Calculated properties

tetragonal LiFeCl₄ in I-4, no. 82 by HISS (remark: doubtful: it relaxed to a cell whose proportions differ from the given one's by over 8%) -> θD from elastic constants 119.8 K
tetragonal MgAu₂O₄ in I4₁/a, no. 88 by PBEsol (remark: doubtful: two programs disagree under PBEsol) -> conduction-band effective mass 4.24 m_0